- PtPd5 (space group Cmmm): PBEsol atomic volume 14.6 A^3/atom
- Al₄GaN₂P₃ (space group I4̄m2), (001) in-plane biaxial strain of +0.8%: HISS+SOC calculated minimum direct energy gap 1.057 eV, strain-induced change in total energy 1.191 meV atom⁻¹, average in-plane stress (σxx + σyy)/2 (tensile > 0) 1.501 GPa
- Tl₂Cu₂Se₃S (space group C2), at 4 GPa: HSE06 atomic volume 23.3 A^3/atom
- RbIF₆ (space group R3̄m): optB88-vdW (remark: doubtful) CBM effective mass 3.43 m_0
- HgZnSe₂ (space group P4̄m2): BEEF-vdW atomic volume 27.7 A^3/atom
- Al₂GaInSrBa (space group Imm2): rMS-RPBEl (remark: doubtful: it includes the strain energy of another functional's geometry) formation energy from the elements -0.35 eV per atom
- Al₃ZnMg₃Ge₂ (space group P6̄2m): HSE06 calculated VBM–CBM gap 0.00 eV
- ScYO₄ (space group Cm): PBEsol transverse acoustic velocity vT in polycrystalline form 3.927 km/s, Debye temperature ΘD from the average sound velocity 579.0 K